{"compound": "the gas-phase ligand exchange SiHCl3 + GeH4 → SiH2Cl2 + GeH3Cl", "method": "transition-state theory with Eckart tunneling on PBE0-D3(BJ)//ωB97X-D3(BJ)", "remark": "not checked against measurements", "log₁₀[k_∞(100 °C)/(cm³ molec⁻¹ s⁻¹)]": -39.0, "log₁₀[k_∞(200 °C)/(cm³ molec⁻¹ s⁻¹)]": -33.4, "log₁₀[k_∞(300 °C)/(cm³ molec⁻¹ s⁻¹)]": -29.8, "log₁₀[k_∞(400 °C)/(cm³ molec⁻¹ s⁻¹)]": -27.2}
{"compound": "gas-phase reaction of the precursor Ir(hfac)(CO)₂ with the co-reactant SiH₂Cl₂, giving Ir(SiH₂Cl)(hfac)Cl(CO)₂ by oxidative addition", "system": "hfac: hexafluoroacetylacetonate", "method": "transition-state theory with Eckart tunneling on PBE0-D3(BJ)//ωB97X-D3(BJ)", "remark": "the same calculation in ωB97M-V missed its lab check on rates; may be far slower at low pressure", "log₁₀[k_∞(100 °C)/(cm³ molec⁻¹ s⁻¹)]": -27.2, "log₁₀[k_∞(200 °C)/(cm³ molec⁻¹ s⁻¹)]": -24.7, "log₁₀[k_∞(300 °C)/(cm³ molec⁻¹ s⁻¹)]": -23.0, "log₁₀[k_∞(400 °C)/(cm³ molec⁻¹ s⁻¹)]": -21.8}
{"compound": "the gas-phase ligand exchange WHF5 + BH3 → WH2F4 + BH2F", "method": "transition-state theory with Eckart tunneling on PBE0-D3(BJ)//ωB97X-D3(BJ) (ωB97X-V for some structures)", "remark": "not checked against measurements; overstated, as the saddle lies below the reactants", "log₁₀[k_∞(100 °C)/(cm³ molec⁻¹ s⁻¹)]": -9.2, "log₁₀[k_∞(200 °C)/(cm³ molec⁻¹ s⁻¹)]": -9.2, "log₁₀[k_∞(300 °C)/(cm³ molec⁻¹ s⁻¹)]": -9.3, "log₁₀[k_∞(400 °C)/(cm³ molec⁻¹ s⁻¹)]": -9.7}
{"compound": "RhCl₃ + SiHCl → Rh(SiHCl₂)Cl₂ (insertion, gas phase)", "method": "transition-state theory with Eckart tunneling on PBE0-D3(BJ)//ωB97X-D3(BJ)", "remark": "the same calculation in ωB97M-V missed its lab check on rates; in ωB97M-V at 300 °C it's limited by collisions, so only an upper bound; a ground state's spin is unsure; overstated, as the saddle lies below the reactants; may be far slower at low pressure", "log₁₀[k_∞(100 °C)/(cm³ molec⁻¹ s⁻¹)]": -9.5, "log₁₀[k_∞(200 °C)/(cm³ molec⁻¹ s⁻¹)]": -9.5, "log₁₀[k_∞(300 °C)/(cm³ molec⁻¹ s⁻¹)]": -9.4, "log₁₀[k_∞(400 °C)/(cm³ molec⁻¹ s⁻¹)]": -9.4}
{"compound": "metathesis reaction WH(O)F₃ + AlH₃ → WH₂(O)F₂ + AlH₂F in the gas phase", "method": "transition-state theory with Eckart tunneling on ωB97M-V//ωB97X-D3(BJ) (ωB97X-V for some structures)", "remark": "not checked against measurements; in ωB97M-V at 300 °C it's limited by collisions, so only an upper bound; overstated, as the saddle lies below the reactants; the pair may be trapped as a complex", "log₁₀[k_∞(100 °C)/(cm³ molec⁻¹ s⁻¹)]": -9.4, "log₁₀[k_∞(200 °C)/(cm³ molec⁻¹ s⁻¹)]": -9.3, "log₁₀[k_∞(300 °C)/(cm³ molec⁻¹ s⁻¹)]": -9.3, "log₁₀[k_∞(400 °C)/(cm³ molec⁻¹ s⁻¹)]": -9.2}
{"compound": "gas-phase abstraction Rh(EtCp)(cod) + OH → Rh(cyclo[C(CHCH3)CHCHCHCH])(cod) + H2O", "system": "cod: 1,5-cyclooctadiene", "method": "transition-state theory with Eckart tunneling on PBE0-D3(BJ)//ωB97X-D3(BJ)", "remark": "not checked against measurements; overstated, as the saddle lies below the reactants", "log₁₀[k_∞(100 °C)/(cm³ molec⁻¹ s⁻¹)]": -9.4, "log₁₀[k_∞(200 °C)/(cm³ molec⁻¹ s⁻¹)]": -9.8, "log₁₀[k_∞(300 °C)/(cm³ molec⁻¹ s⁻¹)]": -10.2, "log₁₀[k_∞(400 °C)/(cm³ molec⁻¹ s⁻¹)]": -10.5}
{"compound": "the gas-phase ligand exchange Ru(acac)2(CO)2 + BH3 → RuH(acac)(CO)2 + BH2OC(CH3)(CHC(CH3)(O))", "system": "acac: acetylacetonate", "method": "transition-state theory with Eckart tunneling on PBE0-D3(BJ)//ωB97X-D3(BJ) (ωB97X-V for some structures)", "remark": "not checked against measurements; overstated, as the saddle lies below the reactants", "log₁₀[k_∞(100 °C)/(cm³ molec⁻¹ s⁻¹)]": -10.8, "log₁₀[k_∞(200 °C)/(cm³ molec⁻¹ s⁻¹)]": -11.4, "log₁₀[k_∞(300 °C)/(cm³ molec⁻¹ s⁻¹)]": -11.8, "log₁₀[k_∞(400 °C)/(cm³ molec⁻¹ s⁻¹)]": -12.0}
{"compound": "the gas-phase abstraction WO2Cl2 + GeH3 → WO2Cl + GeH3Cl", "method": "transition-state theory with Eckart tunneling on PW6B95-D3(BJ)//ωB97X-D3(BJ)", "remark": "not checked against measurements; strong spin-orbit coupling is left out", "log₁₀[k_∞(100 °C)/(cm³ molec⁻¹ s⁻¹)]": -15.0, "log₁₀[k_∞(200 °C)/(cm³ molec⁻¹ s⁻¹)]": -14.7, "log₁₀[k_∞(300 °C)/(cm³ molec⁻¹ s⁻¹)]": -14.4, "log₁₀[k_∞(400 °C)/(cm³ molec⁻¹ s⁻¹)]": -14.3}
{"compound": "gas-phase CH₃CH₂I activation by NiCl₂ through oxidative addition to yield Ni(C₂H₅)Cl₂I", "method": "transition-state theory with Eckart tunneling on PW6B95-D3(BJ)//ωB97X-D3(BJ)", "remark": "the same calculation in ωB97M-V missed its lab check on rates; may be far slower at low pressure; backside and radical paths weren't searched", "log₁₀[k_∞(100 °C)/(cm³ molec⁻¹ s⁻¹)]": -26.5, "log₁₀[k_∞(200 °C)/(cm³ molec⁻¹ s⁻¹)]": -23.7, "log₁₀[k_∞(300 °C)/(cm³ molec⁻¹ s⁻¹)]": -21.9, "log₁₀[k_∞(400 °C)/(cm³ molec⁻¹ s⁻¹)]": -20.6}
{"compound": "gas-phase insertion WH2Cp2 + GeH2 → WH(GeH3)Cp2", "method": "transition-state theory with Eckart tunneling on PBE0-D3(BJ)//ωB97X-D3(BJ)", "remark": "the same calculation in ωB97M-V missed its lab check on rates; overstated, as the saddle lies below the reactants; may be far slower at low pressure", "log₁₀[k_∞(100 °C)/(cm³ molec⁻¹ s⁻¹)]": -9.5, "log₁₀[k_∞(200 °C)/(cm³ molec⁻¹ s⁻¹)]": -9.5, "log₁₀[k_∞(300 °C)/(cm³ molec⁻¹ s⁻¹)]": -9.8, "log₁₀[k_∞(400 °C)/(cm³ molec⁻¹ s⁻¹)]": -10.2}
{"compound": "metathesis reaction MoO₂Br₂ + GeH₄ → MoH(O)₂Br + GeH₃Br in the gas phase", "method": "transition-state theory with Eckart tunneling on PW6B95-D3(BJ)//ωB97X-D3(BJ)", "remark": "not checked against measurements", "log₁₀[k_∞(100 °C)/(cm³ molec⁻¹ s⁻¹)]": -29.8, "log₁₀[k_∞(200 °C)/(cm³ molec⁻¹ s⁻¹)]": -26.3, "log₁₀[k_∞(300 °C)/(cm³ molec⁻¹ s⁻¹)]": -24.0, "log₁₀[k_∞(400 °C)/(cm³ molec⁻¹ s⁻¹)]": -22.4}
{"compound": "homogeneous gas-phase reaction of the Ti(N(CH₃)₂)4 precursor with SiH₂Cl₂ (silylated product Ti(N(CH₃)₂)3(SiHCl₂), byproduct HN(CH₃)₂)", "method": "transition-state theory with Eckart tunneling on ωB97M-V//ωB97X-D3(BJ)", "remark": "not checked against measurements; part of the path wasn't followed, so the barrier may be higher", "log₁₀[k_∞(100 °C)/(cm³ molec⁻¹ s⁻¹)]": -25.7, "log₁₀[k_∞(200 °C)/(cm³ molec⁻¹ s⁻¹)]": -23.6, "log₁₀[k_∞(300 °C)/(cm³ molec⁻¹ s⁻¹)]": -22.2, "log₁₀[k_∞(400 °C)/(cm³ molec⁻¹ s⁻¹)]": -21.2}
{"compound": "metathesis reaction VOCl₃ + Al(C₂H₅)₃ → VO(C₂H₅)Cl₂ + Al(C₂H₅)₂Cl in the gas phase", "method": "transition-state theory with Eckart tunneling on PBE0-D3(BJ)//ωB97X-D3(BJ)", "remark": "not checked against measurements; a lower saddle may exist; one step's saddle wasn't found in DFT; overstated, as the saddle lies below the reactants", "log₁₀[k_∞(100 °C)/(cm³ molec⁻¹ s⁻¹)]": -13.1, "log₁₀[k_∞(200 °C)/(cm³ molec⁻¹ s⁻¹)]": -13.7, "log₁₀[k_∞(300 °C)/(cm³ molec⁻¹ s⁻¹)]": -14.0, "log₁₀[k_∞(400 °C)/(cm³ molec⁻¹ s⁻¹)]": -14.3}
{"compound": "protolysis reaction H₂ + SiH(CH₃)₂(N(CH₃)₂) → CH₄ + SiH₂(CH₃)(N(CH₃)₂) in the gas phase", "method": "transition-state theory with Eckart tunneling on r2SCAN-D4//ωB97X-D3(BJ)", "remark": "the same calculation in ωB97M-V missed its lab check on rates", "log₁₀[k_∞(100 °C)/(cm³ molec⁻¹ s⁻¹)]": -47.4, "log₁₀[k_∞(200 °C)/(cm³ molec⁻¹ s⁻¹)]": -40.3, "log₁₀[k_∞(300 °C)/(cm³ molec⁻¹ s⁻¹)]": -35.5, "log₁₀[k_∞(400 °C)/(cm³ molec⁻¹ s⁻¹)]": -32.1}
{"compound": "gas-phase reaction SiBr₃Cl + HCl → SiBr₂Cl₂ + HBr", "method": "transition-state theory with Eckart tunneling on PW6B95-D3(BJ)//ωB97X-D3(BJ)", "remark": "the same calculation in ωB97M-V missed its lab check on rates", "log₁₀[k_∞(100 °C)/(cm³ molec⁻¹ s⁻¹)]": -35.4, "log₁₀[k_∞(200 °C)/(cm³ molec⁻¹ s⁻¹)]": -30.7, "log₁₀[k_∞(300 °C)/(cm³ molec⁻¹ s⁻¹)]": -27.6, "log₁₀[k_∞(400 °C)/(cm³ molec⁻¹ s⁻¹)]": -25.4}
{"compound": "gas-phase Rh(hfac)(CO)₂ + HCl ⟶ RhCl(CO)₂ + Hhfac", "system": "Hhfac: hexafluoroacetylacetone (enol), hfac: hexafluoroacetylacetonate", "method": "transition-state theory with Eckart tunneling on ωB97M-V//ωB97X-D3(BJ)", "remark": "this method missed its lab check on rates", "log₁₀[k_∞(100 °C)/(cm³ molec⁻¹ s⁻¹)]": -20.8, "log₁₀[k_∞(200 °C)/(cm³ molec⁻¹ s⁻¹)]": -19.1, "log₁₀[k_∞(300 °C)/(cm³ molec⁻¹ s⁻¹)]": -18.0, "log₁₀[k_∞(400 °C)/(cm³ molec⁻¹ s⁻¹)]": -17.1}
{"compound": "gas-phase reaction W(CH₃O)₂Br₃ + CH₃OH → W(CH₃O)₃Br₂ + HBr", "method": "transition-state theory with Eckart tunneling on PBE0-D3(BJ)//ωB97X-D3(BJ)", "remark": "the same calculation in ωB97M-V missed its lab check on rates; overstated, as the saddle lies below the reactants; strong spin-orbit coupling is left out", "log₁₀[k_∞(100 °C)/(cm³ molec⁻¹ s⁻¹)]": -15.0, "log₁₀[k_∞(200 °C)/(cm³ molec⁻¹ s⁻¹)]": -15.0, "log₁₀[k_∞(300 °C)/(cm³ molec⁻¹ s⁻¹)]": -14.9, "log₁₀[k_∞(400 °C)/(cm³ molec⁻¹ s⁻¹)]": -14.8}
{"compound": "gas-phase CH₃OH activation by Pt(CH₃)₂(CO) through oxidative addition to yield PtH(CH₃O)(CH₃)₂(CO)", "method": "transition-state theory with Eckart tunneling on ωB97M-V//ωB97X-D3(BJ)", "remark": "this method missed its lab check on rates; may be far slower at low pressure", "log₁₀[k_∞(100 °C)/(cm³ molec⁻¹ s⁻¹)]": -29.8, "log₁₀[k_∞(200 °C)/(cm³ molec⁻¹ s⁻¹)]": -26.6, "log₁₀[k_∞(300 °C)/(cm³ molec⁻¹ s⁻¹)]": -24.4, "log₁₀[k_∞(400 °C)/(cm³ molec⁻¹ s⁻¹)]": -22.9}
{"compound": "gas-phase protolysis SiCl(CH3)3 + CH3C(O)OH → Si(CH3)3(OC(CH3)(O)) + HCl", "method": "transition-state theory with Eckart tunneling on PW6B95-D3(BJ)//ωB97X-D3(BJ)", "remark": "the same calculation in ωB97M-V missed its lab check on rates", "log₁₀[k_∞(100 °C)/(cm³ molec⁻¹ s⁻¹)]": -28.2, "log₁₀[k_∞(200 °C)/(cm³ molec⁻¹ s⁻¹)]": -25.5, "log₁₀[k_∞(300 °C)/(cm³ molec⁻¹ s⁻¹)]": -23.7, "log₁₀[k_∞(400 °C)/(cm³ molec⁻¹ s⁻¹)]": -22.5}
{"compound": "homogeneous gas-phase conversion of Ir(acac)(CO)₂ and GeH₄ into IrH(CO)₂ and GeH₃OC(CH₃)(CHC(CH₃)(O)) by exchange of ligands", "system": "acac: acetylacetonate", "method": "transition-state theory with Eckart tunneling on PW6B95-D3(BJ)//ωB97X-D3(BJ)", "remark": "not checked against measurements", "log₁₀[k_∞(100 °C)/(cm³ molec⁻¹ s⁻¹)]": -34.2, "log₁₀[k_∞(200 °C)/(cm³ molec⁻¹ s⁻¹)]": -28.3, "log₁₀[k_∞(300 °C)/(cm³ molec⁻¹ s⁻¹)]": -25.3, "log₁₀[k_∞(400 °C)/(cm³ molec⁻¹ s⁻¹)]": -23.5}
{"compound": "the gas-phase abstraction Ir(acac)3 + CH3 → Ir(CH3C(O)CHC(CH2)O)(acac)2 + CH4", "system": "acac: acetylacetonate", "method": "transition-state theory with Eckart tunneling on PBE0-D3(BJ)//ωB97X-D3(BJ)", "remark": "not checked against measurements", "log₁₀[k_∞(100 °C)/(cm³ molec⁻¹ s⁻¹)]": -15.6, "log₁₀[k_∞(200 °C)/(cm³ molec⁻¹ s⁻¹)]": -15.2, "log₁₀[k_∞(300 °C)/(cm³ molec⁻¹ s⁻¹)]": -14.8, "log₁₀[k_∞(400 °C)/(cm³ molec⁻¹ s⁻¹)]": -14.5}
{"compound": "gas-phase reaction Rh(CH₂CHCH₂)(CO)₂ + CH₃SH → Rh(CH₃S)(CO)₂ + CH₃CHCH₂", "method": "transition-state theory with Eckart tunneling on r2SCAN-D4//ωB97X-D3(BJ)", "remark": "the same calculation in ωB97M-V missed its lab check on rates", "log₁₀[k_∞(100 °C)/(cm³ molec⁻¹ s⁻¹)]": -16.6, "log₁₀[k_∞(200 °C)/(cm³ molec⁻¹ s⁻¹)]": -16.2, "log₁₀[k_∞(300 °C)/(cm³ molec⁻¹ s⁻¹)]": -15.9, "log₁₀[k_∞(400 °C)/(cm³ molec⁻¹ s⁻¹)]": -15.7}
{"compound": "gas-phase NH₃ activation by Mo(CH₂CHCHCH₂)₂ through oxidative addition to yield MoH(CH₂CHCHCH₂)₂(NH₂)", "method": "transition-state theory with Eckart tunneling on ωB97M-V//ωB97X-D3(BJ)", "remark": "this method missed its lab check on rates; needs a change of spin, so may be far slower; another path, which needs no crossing of spins, may set the rate; may be far slower at low pressure", "log10 of the HPL rate coefficient (cm³ molecule⁻¹ s⁻¹) on the singlet PES at 100 °C": -18.0, "log10 of the HPL rate coefficient (cm³ molecule⁻¹ s⁻¹) on the singlet PES at 200 °C": -17.4, "log10 of the HPL rate coefficient (cm³ molecule⁻¹ s⁻¹) on the singlet PES at 300 °C": -17.0, "log10 of the HPL rate coefficient (cm³ molecule⁻¹ s⁻¹) on the singlet PES at 400 °C": -16.6}
{"compound": "gas-phase reaction WO(NH₂)₂Cl₂ + NH₃ → WO(NH₂)₃Cl + HCl", "method": "transition-state theory with Eckart tunneling on PBE0-D3(BJ)//ωB97X-D3(BJ)", "remark": "the same calculation in ωB97M-V missed its lab check on rates", "log₁₀[k_∞(100 °C)/(cm³ molec⁻¹ s⁻¹)]": -17.3, "log₁₀[k_∞(200 °C)/(cm³ molec⁻¹ s⁻¹)]": -16.5, "log₁₀[k_∞(300 °C)/(cm³ molec⁻¹ s⁻¹)]": -16.0, "log₁₀[k_∞(400 °C)/(cm³ molec⁻¹ s⁻¹)]": -15.5}